Crystal	Symmetry	Case	Theory	Remark	Result
β-Si3N4	-	complex of a carbon atom occupying a silicon lattice site and a carbon atom occupying a silicon lattice site (C_Si–C_Si), total magnetic moment 1 μB for q = +1 and 0 μB for q = 0, metastable configuration at q = +1	HISS	the pair isn't bound at some charges; this method missed its lab check	transition level above valence band (+1/0) 1.25 eV; transition level below conduction band (+1/0) 5.38 eV
AlSb	-	strontium atom occupying an aluminum lattice site (Sr_Al)	r2SCAN+rVV10 with HSE06 band edges + a polaron self-interaction correction	spin-orbit coupling matters here, and is left out; may be too deep; a charge may not be stable; this method missed its lab check	transition level above valence band (0/-1) 0.70 eV; transition level below conduction band (0/-1) 1.05 eV
AlN	-	complex of a titanium atom occupying an aluminum lattice site and a zinc atom occupying an aluminum lattice site (Ti_Al–Zn_Al), most favourable atomic arrangement for each defect charge	DD-r2SCAN	its two charges lie on unlike sites or axes; not checked against measurements	transition level above valence band (0/-1) 4.51 eV; pressure coefficient of the transition level's height above the valence band (0/-1) 16 meV/GPa; pressure coefficient of the transition level's depth below the conduction band (0/-1) 28 meV/GPa
rhombohedral BaTiO3	-	bismuth atom occupying a barium lattice site (Bi_Ba)	DD-RSH-CAM	spin-orbit coupling matters here, and is left out	transition level above valence band (+1/0) 3.69 eV; transition level below conduction band (+1/0) 1.50 eV
rhombohedral Bi2Se3	R-3m, No. 166	beryllium atom occupying a bismuth lattice site (Be_Bi)	r2SCAN+rVV10 with HSE06 band edges + a hydrogenic model with r2SCAN's band mass	spin-orbit coupling matters here, and is left out; this method missed its lab check	transition level above valence band (0/-1) 0.00 eV; transition level below conduction band (0/-1) 0.81 eV
ordered AlSb0.125As0.875	F-43m, No. 216	gold atom occupying an aluminum lattice site (Au_Al), ordered alloy, 16e, local environment 3As+1Sb, average bond 2.49 Å	G0W0 from r2SCAN + r2SCAN relaxation energies	spin-orbit coupling matters here, and is left out; less sure for a partly filled d or f shell; a charge may not be stable; not converged with the cell's size; not checked against measurements	transition level above valence band (-1/-2) 1.63 eV
GaSb	-	bromine atom occupying an antimony lattice site (Br_Sb)	G0W0 from r2SCAN + r2SCAN+rVV10 relaxation energies	an unsure finite-size correction; not converged with the cell's size; spin-orbit coupling matters here, and is left out; not checked against measurements	transition level above valence band (+1/0) 0.94 eV
quartz (SiO2)	P3221, No. 154	complex of a carbon atom occupying an oxygen lattice site and a gallium atom occupying a silicon lattice site (C_O–Ga_Si), most favourable atomic arrangement for each defect charge	HSE06	not checked against measurements	transition level above valence band (0/-1) 4.01 eV; pressure coefficient of the transition level's height above the valence band (0/-1) 187 meV/GPa; pressure coefficient of the transition level's depth below the conduction band (0/-1) -82 meV/GPa